Task: estimate the RPBE result for HfO₂ in P2₁/c, no. 14 (tensile loading ∥ [001], lateral and shear stresses relaxed, baddeleyite structure, a < b < c, monoclinic angle β = 100°) (remark: the same calculation in r2SCAN missed its lab check; the crystal gives way abruptly).
Answer: ideal tensile strength (first peak of the true stress) 10.9 GPa

Q: What does r2SCAN+rVV10 give for a gain peak (mostly the symmetric Si-H stretch of SiH3 bonded to Ge) in the infrared difference spectrum (after less before, reacting groups only, field normal to the surface, 20 cm-1 line width) of the step SiH4(g) → SiH3* + H* (at the two atoms of one dimer (bare Ge and bare Ge)) on otherwise H-passivated Si(001)-(2×1) surface (2.4 nm² supercell) (remark: the product may have lower forms)?
A: The harmonic wavenumber is 2203 cm-1.

Q: What does r2SCAN+rVV10 give for a 3-atom Ru cluster on monolayer MoS2 (lowest flat-lying form)?
A: The shortest Ru-Ru distance within the cluster is 2.77 Å, the shortest distance to a surface S atom is 2.14 Å, the net Bader charge on the cluster is 0.78 e, the net Hirshfeld spin moment on the cluster is 0.0 μB and the adhesion energy against the free cluster frozen in this shape (positive if bound) is 6.16 eV.

Q: What does rev-vdW-DF2 give for the reaction CHCHCO* + O* → CCHCO* + OH* on Co(0001) (remark: this method missed its lab check)?
A: The activation barrier from the separately adsorbed reactants is 1.23 eV.

Task: estimate the harmonic transition-state theory on rev-vdW-DF2 result for MoOCl₄* → MoCl₄* + O* on Mo(110) precovered with 7.1 CH₃/nm² (1.12 nm² surface supercell) (remark: this method missed its lab check on clean surfaces' barriers; the barrier may be too high, as the path starts above the reactants' lowest state; the layer rearranges into a higher form than its reference, and a lower one may exist; may be too fast, as any rise to the separated fragments isn't counted).
Answer: log10 of the reaction probability per collision from the gas (300 °C, if the layer doesn't block it) 0.0

Task: estimate the PBE0-D3(BJ)//ωB97X-D3(BJ) result for the gas-phase dissociative ionization e⁻ + GeMeI2 → GeI2 + CH3⁺ + 2 e⁻ (remark: not checked against measurements).
Answer: thermochemical threshold energy at 0 K 11.46 eV

Task: estimate the LDA result for polar orthorhombic (Pca21) Hf₀.₅Zr₀.₅O₂ with In on 18.8% of the cation sites and compensating vacancies on 4.69% of the O sites (0 GPa, Hf₁₃Zr₁₃In₆O₆₁ quasirandom supercell, single configuration) (remark: not checked against measurements; the polar phase is strongly distorted; a more distorted form of the stress-free polar phase is lower).
Answer: calculated band gap (counting any defect levels) 3.17 eV

Task: estimate the scalar-relativistic MP2 result for an isolated pair of neutral O and Re atoms (lowest electronic state found, relative to the separate atoms) (remark: not checked against measurements).
Answer: interaction energy (0.6 Å apart) 475.7 eV and interaction energy (0.7 Å apart) 260.3 eV

Task: estimate the r2SCAN+rVV10//rev-vdW-DF2 result for CCHCCHO adsorbed on the Ru (101̄5) facet (remark: the same calculation in rev-vdW-DF2 missed its lab check).
Answer: formation energy (against CH4(g), H2O(g) and H2(g)) 4.03 eV

Task: estimate the a collision-limit estimate on r2SCAN-D4//PBE0-D3(BJ) result for the gas-phase reaction Si(NHtBu)(OMe)3 → Si(OMe)3 + NHtBu (remark: not checked against measurements).
Answer: log10 of an upper bound on the high-pressure rate constant in s⁻¹ (200 °C) -26.3, log10 of an upper bound on the high-pressure rate constant in s⁻¹ (300 °C) -18.1 and log10 of an upper bound on the high-pressure rate constant in s⁻¹ (400 °C) -12.3

Q: What does transition-state theory on optB88-vdW//r2SCAN+rVV10 (no better than guessing on published processes) give for the initial uptake of bis(ethylcyclopentadienyl)ruthenium after the inhibitor ethanol (100 Pa; a layer with a one-molecule gap in each cell wherever it stays) on bare Mo(110) versus methylated amorphous SiO2 (a model of SiOCH), with 2.8 Si-CH3 and 1.4 OH per nm² (precursor at 10 Pa) (remark: r2SCAN+rVV10 missed its lab check on sticking probabilities; first steps on ideal surfaces, not a film's selectivity; one patch of a glass that a learned potential made; the slab may have a lower form; this approach missed its lab check on selectivity; uptake on Mo(110) is rough; uptake on SiOCH is rough)?
A: The log10 of the uptake rate on Mo(110) over that on SiOCH (250 °C) is 7.1 and the log10 of the uptake rate on Mo(110) over that on SiOCH (350 °C) is 5.1.

Task: estimate the r2SCAN on r2SCAN+rVV10 geometries result for reacted MeSO3H (split into CH3O3S (on Zr) and H (on O)) on hydroxylated m-ZrO₂(1̄11) slab with 4.5 bridge-bonded OH per nm² of surface (areal coverage of 0.75 per square nanometer) (remark: other products may be lower).
Answer: shift of the vacuum level by the adsorbate (relative to the adsorbate-free surface) -0.38 eV

Q: What does r2SCAN+rVV10 with HSE06 band edges give for an interstitial Ag atom (Agᵢ) in cubic AsIn in F4̄3m, no. 216 (optimal growth conditions for doping, Ag at 0 eV on a chemical-potential scale where the pure element is 0) (remark: a lower state may be missing; not checked against measurements)?
A: The formation energy with Fermi level at valence band top (charge +1) is 0.64 eV and the formation energy with Fermi level in mid gap is 0.85 eV.

Q: What does r2SCAN + spin-orbit coupling + Boltzmann transport with a constant mean free path give for C₉La₇Os₄ in C2/m, no. 12 (r²SCAN geometry, b < c < a setting) (remark: the same calculation in r2SCAN missed its lab check)?
A: The ordinary weak-field Hall coefficient at 295 K (negative if electron-like) (averaged over directions) is 6.92 ×10⁻¹⁰ m³/C.

Q: What does HSE06-D3(BJ)//r2SCAN+rVV10 give for the reaction Pb* + F* + Al(CH3)3(g) → Pb(CH3)* + AlF(CH3)2(g) at a top Pb atom (originally bonded to 7 F) on β-PbF2(111) (1.35 nm² cell) (remark: not checked against measurements)?
A: The reaction energy of the ligand's uptake is 0.58 eV.

Q: What does ωB97X-D3(BJ) give for gaseous TiCpH3⁻ (doublet, anion of: (cyclopentadienyl)trihydridotitanium)?
A: The zero-point energy is 2.707 eV.